Simulation summary

Compound	Space group	Case	Functional	Remark	Result
zinc-blende GaAs	F-43m	Ta on Ga's site, with the pure elements as reservoirs	rev-vdW-DF2 with HSE06 band edges	not checked against measurements	energy of defect formation with the Fermi level at the gap centre 2.63 eV; equilibrium charge state for a mid-gap Fermi level 0.00 e
C	Fd-3m	interstitial Au, with the pure elements as reservoirs	r2SCAN with HSE06 band edges	a lower state may be missing; not converged with the cell's size; the guest may have taken a host atom's site; not checked against measurements	energy of defect formation with the Fermi level at the gap centre 23.57 eV; equilibrium charge state for a mid-gap Fermi level 1 e
MgO	Fm-3m	Bi on Mg's site, with the pure elements as reservoirs	DFT-HSE06	not checked against measurements	energy of defect formation with the Fermi level at the gap centre 7.26 eV; equilibrium charge state for a mid-gap Fermi level 1 e; E_form at the VBM (q = +3) 0.87 eV; E_form at the VBM (q = +2) 2.32 eV; E_form at the VBM (q = +1) 3.99 eV; E_form at the VBM (q = 0) 9.95 eV
rhombohedral Bi2Te3	R-3m	B on Te's site, on the 6c site with 3 Bi + 2 Te neighbours at a mean 3.36 Å, with the pure elements as reservoirs	r2SCAN+rVV10 with HSE06 band edges	not checked against measurements	energy of defect formation with the Fermi level at the gap centre 3.96 eV; equilibrium charge state for a mid-gap Fermi level -1 e